Simulation summary

SiH2Cl2/Mo(110), clean surface, intact molecule, surface coverage 0.89 nm^-2 by r2SCAN+rVV10 (remark: this method missed its lab check; at best metastable, as a reacted form is lower in r2SCAN+rVV10) → adsorption energy, defined as E(adsorbate/surface) − E(surface) − E(free adsorbate) -2.87 eV
GeH4/Cu(111), clean surface, intact molecule, surface coverage 1.14 nm^-2 by rev-vdW-DF2 (remark: at best metastable, as a reacted form is lower in r2SCAN+rVV10) → shortest adsorbate–surface H–Cu distance 1.84 Å
amorphous InGaZnO4, O atom (bonded to 2 In and 2 Zn; 3.91 Å from the defect) at an O vacancy (charge 0; the missing O was bonded to 2 In and 1 Ga; nearest metals In at 1.9 Å, In at 1.9 Å, Ga at 3.0 Å, In at 3.1 Å and Ga at 3.5 Å) by r²SCAN (remark: such values missed their lab check; a learned potential made the glass) → ¹⁷O quadrupole coupling constant (C_Q) 2.06 MHz, electric-field-gradient (EFG) asymmetry η 0.21
Si (space group Fd-3m, No. 227), (111) cleavage through a layer of substitutional Al on Si sites, 1.95 Al atoms/nm² (1 per 4 primitive in-plane cells), charge-neutral supercell, cleavage plane between atomic layers 2.36 Å apart, Al in the crystal prior to cleavage by r²SCAN → Bader charge on Al 1.84 e, nearest Al–Si separation 2.42 Å, out-of-plane expansion at the sheet 0.07 Å
Si2N2O (space group Cmc21, No. 36), vacancy-N pair (v_{O}–N_{O}), charge +2, spin 1/2, about Cs symmetry, nucleus: N with 2 Si at 1.68 Å, part of the defect and with the most spin by HSE06 → isotropic hyperfine parameter A_iso of ¹⁴N 26.7 MHz, nitrogen-14 anisotropic hyperfine parameter (A∥ − a)/2 37.6 MHz, CQ(¹⁴N) 5.45 MHz, EFG asymmetry (Vxx − Vyy)/Vzz 0.56, site spin magnetisation (Voronoi-cell integration) 0.817 electrons, s-orbital spin population in the atom's PAW sphere 0.020 electrons
the gas-phase dissociative electron attachment e⁻ + AsBr2 → AsBr⁻ + Br by CCSD(T)//ωB97X-D3(BJ) (remark: not checked against measurements) → thermochemical reaction threshold ΔE(0 K) 1.10 eV
aqueous Ge–Si cleavage intermediate of GeH2(SiH3)-SiH3 (cluster model for SiGe) with F⁻ as the attacking species, 3 further explicit waters, etchant at 1 mol/L, direct path with no adduct; at this point: with the bond broken and a new group on the center by ωB97M-V/SMD//B3LYP-D4 → partial charge on the central Ge from IAO population analysis 0.69 e, IAO charge q(Si) of the leaving atom -0.29 e
Cu2LaGe2 (space group I4/mmm, No. 139), cell and coordinates from the r²SCAN meta-GGA by LAK + Boltzmann transport with a constant mean free path (remark: the same calculation in r2SCAN missed its lab check) → low-field Hall coefficient R0 for H ∥ a at T = 295 K 4.70 ×10⁻¹⁰ m³/C, low-field ordinary Hall coeff. (295 K, B ∥ c, n-type negative) 1.43 ×10⁻¹⁰ m³/C, ordinary RH at 295 K (low-field limit, directional average, negative if electron-like) 3.61 ×10⁻¹⁰ m³/C